Simulation summary

When the (0001) surface of Ti3Ni4Ga2 [R-3m] (no spin) is calculated with r2SCAN, the surface energy is 1.56 J/m2.
We ran PBEsol on the (110) surface of gamma-Nb4N3 [I4/mmm] and found that its surface energy is 2.57 J/m2.
We ran PBEsol on a (001)-oriented Al4SiO8 surface [C2/m, No. 12] and found that its surface energy is 1.17 J/m2.
We ran r2SCAN+rVV10 on the (111) surface of cubic Ca2Sn [Fm-3m] and found that its surface energy is 0.57 J/m2.
When the (22-1) surface of LuY15Mo16O48 [Cm] is calculated with r2SCAN+U, the surface energy is 1.62 J/m2.
We ran r2SCAN on the (311) surface of K2TiO3 [Cmcm] and found that its surface energy is 0.55 J/m2.
When a (001)-oriented NdAg6Zn6 surface [Immm, No. 71] is calculated with r2SCAN, the surface energy is 1.08 J/m2.
When a (010)-oriented K3(SH)S surface [P21/c, No. 14] is calculated with r2SCAN+rVV10, the surface energy is 0.28 J/m2.
When the (10-11) surface of LiSnN [P63mc] is calculated with r2SCAN+rVV10 (remark: may be polar), the surface energy is 0.74 J/m2.
When a (110)-oriented Fe3Ni4Ga surface [I4/mmm, No. 139] is calculated with r2SCAN, the surface energy is 2.21 J/m2.
When a (001)-oriented Pb23MgO24 surface [Amm2, No. 38] is calculated with r2SCAN+rVV10, the surface energy is 0.19 J/m2.
We ran r2SCAN+rVV10 on a (11-20)-oriented K6BeO4 surface [P63mc, No. 186] and found that its surface energy is 0.35 J/m2.
We ran r2SCAN on a (20-1)-oriented La4Zn2N surface [C2/m, No. 12] and found that its surface energy is 0.77 J/m2.
We ran r2SCAN+rVV10 on a (001)-oriented KGaGeS4 surface [P21, No. 4] and found that its surface energy is 0.24 J/m2.
We ran r2SCAN+rVV10 on a (110)-oriented CsYHgSe3 surface [Cmcm, No. 63] and found that its surface energy is 0.47 J/m2.
When a (041)-oriented ScSnH surface [Cmcm, No. 63] is calculated with r2SCAN, the surface energy is 0.39 J/m2.